Calculated properties

When HfNbO4 (I-4m2) is calculated with EV93, the N(E) within ~0.2 eV of E_F is 0.876 states/eV per atom.
When Hf5Bi4 (I4/m) (+1.6% biaxial strain in the (001) plane, other dimensions held) is calculated with HSE, the N(E) within ~0.2 eV of E_F is 0.672 states/eV per atom, the total energy per atom referenced to zero strain is 5.659 meV per atom and the ⟨σ_∥⟩ (tension positive) is 2.135 GPa.
We ran optPBE-vdW on Ir5Ag (P4/mmm) (in the Ir5Cu lattice) and found that its N(E) within ~0.2 eV of E_F is 0.936 states/eV per atom, its Hill shear modulus is 173.1 GPa, its Hill-averaged Young's modulus is 446.4 GPa, its c11 is 605.6 GPa, its c12 is 195.4 GPa and its c13 is 269.2 GPa.
When Zr6N (P-31m) (-0.5% [11-20] uniaxial strain) is calculated with r²SCAN, the N(E) within ~0.2 eV of E_F is 0.774 states/eV per atom, the total energy per atom referenced to zero strain is 0.289 meV per atom and the uniaxial stress (tension positive) is -0.781 GPa.
We ran HSE on ordered PuSe0.25S0.75 (Pm-3m) (+1.6% equibiaxial strain in (001)) and found that its N(E) within ~0.2 eV of E_F is 0.358 states/eV per atom, its degree of spin polarisation around E_F is 58.60 % and its max. atomic spin moment m_s is 5.141 Bohr magnetons.
When Pt2NiRu3 (R3m) (in the Pt2NiAl3 lattice) is calculated with GGA-PBEsol, the N(E) within ~0.2 eV of E_F is 1.205 states/eV per atom.
We ran HSE on Ca2YSe3 (P-3m1) and found that its N(E) within ~0.2 eV of E_F is 0.217 states/eV per atom, its Hill shear modulus is 39.80 GPa, its Hill-averaged Young's modulus is 97.95 GPa, its c11 is 111.1 GPa, its c12 is 30.19 GPa and its c13 is 40.35 GPa.
We ran HSE on TaMoAuAl5 (Pmm2) and found that its N(E) within ~0.2 eV of E_F is 0.231 states/eV per atom, its Hill shear modulus is 95.39 GPa, its Hill-averaged Young's modulus is 236.9 GPa, its ν (Hill average) is 0.242, its polycrystalline longitudinal elastic wave velocity v_l is 5.867 km s⁻¹ and its isotropic aggregate V_S is 3.422 km s⁻¹.